* Cu$_{6}$InO$_{8}$ (Fm$\bar{3}$m), Cd$_{\mathrm{In}}$ defect, 1 of 4 replaced: r²SCAN+rVV10 DOS near E$_{F}$ (about ±0.4 eV) 0.434 states/eV per atom
* La$_{2}$Ru$_{3}$Ni (R$\bar{3}$m), Sr$_{\mathrm{La}}$ defect, 1 of 8 replaced: BEEF-vdW DOS near E$_{F}$ (about ±0.4 eV) 0.968 states/eV per atom